First-principles data

Q: What does hybrid DFT (HSE06) give for a Ge vacancy near the interface of SiO2 on Si0.75Ge0.25(001) strained to Si (6.1 Å into the Si0.75Ge0.25 from interface 2, at a site bonded to 1 Ge + 3 Si) (remark: one site in one model; shallow levels aren't counted; a nearby site is lower; a lower state of another sort isn't counted)?
A: The thermodynamically stable charge state for E_F at the Si₀.₇₅Ge₀.₂₅ valence band maximum is 0.00 e and the stable charge q at the Si₀.₇₅Ge₀.₂₅ conduction-band edge Fermi level position is -2 e.